First-principles data

(1 0 0) ordered Hf0.5Zr0.5NbSi surface (I4mm), 7.6-Å-thick slab; r²SCAN; work function: 3.95 eV
Mg3Ir2Ag (P4/mmm), (110) surface, 4.5 Å film; r2SCAN+rVV10; work function: 3.46 eV
(10-10) SnNiCuAg surface (R-3m), 3.8-Å-thick slab; LDA; work function: 4.12 eV
(1 0 0) Mo2N surface (Pmmn), 7.2-Å-thick slab; r²SCAN; work function: 3.97 eV [expt.: Mo2N (phase not stated): work function 5.33 eV]
Sc2HfGa, (110) film, about 9 Å thick (on the ordered crystal's own axes), with Pb for the outermost Ga; LDA; work function: 4.22 eV
(1 0 0) Cu2BSe3 surface (Cmc21), 5.5-Å-thick slab; GGA-PBEsol; work function: 5.26 eV
(11-20) SnScO2 surface (R-3m), 4.8-Å-thick slab; r²SCAN (remark: doubtful); work function: 4.02 eV
(1 0 1) NiPtTa4 surface (P4/mcc), 7.8-Å-thick slab; r²SCAN; work function: 4.39 eV
MnSeF (P3m1), free-standing 2D crystal, 4 layers thick; HSE (remark: doubtful); work function: 6.05 eV
(1 0 0) TiHf2N3 surface (P21/m), 5.4-Å-thick slab; GGA-PBEsol; work function: 4.02 eV
(1 0 0) Y3PSb2 surface (I4/mmm), 6.3-Å-thick slab; LDA; work function: 4.11 eV
(1 0 1) ordered Ta0.5Nb0.5C surface (I41/amd), 11.9-Å-thick slab; r2SCAN+SOC; work function: 3.68 eV
CaLa, (110) film, about 10 Å thick ({100} on the underlying cubic axes); GGA-PBEsol; work function: 2.84 eV
(1 1 0) Ga2Co3 surface (P4/mmm), 7.9-Å-thick slab; HSE03 (remark: doubtful: the cells may be in different spin or electronic states, so their differences needn't come from the stated change); work function: 4.42 eV
(1 0 0) Ta2HfN surface (P4/nmm), 9.8-Å-thick slab; GGA-PBEsol; work function: 3.73 eV
(0001) Pd6La2B surface (R-3m), 20.5-Å-thick slab; r2SCAN+SOC; work function: 3.79 eV